{"compound": "wurtzite GaN", "system": "Ge_{Ga}-Mn_{Ga} complex, charge +1, spin 2, about C1 symmetry, nucleus: Ga with 4 N at 1.94 to 1.95 Å, 3.16 Å from the atom with the most spin", "method": "HSE06", "remark": "the isotropic part lacks core polarization", "isotropic hyperfine parameter a(⁶⁹Ga) [MHz]": 15.0, "axial hyperfine coupling constant b of ⁶⁹Ga (with A∥ = a + 2b) [MHz]": 1.03}